First-principles data

Crystal & Symmetry & Method & Remark & Result \\
\hline
CoSnO$_2$ & P6$_3$/mmc, hexagonal & PET-OMat-S (machine-learned potential) & - & minimum optical phonon frequency ω$_{min}$ at the Γ point (imaginary modes negative) 17.91 cm-1 \\
In$_4$P$_3$Te & Pm$\bar{3}$m, cubic & WC & doubtful: it includes the strain energy of another functional's geometry & mixing energy relative to InTe and InP in the Fm$\bar{3}$m structure 84.36 meV per atom \\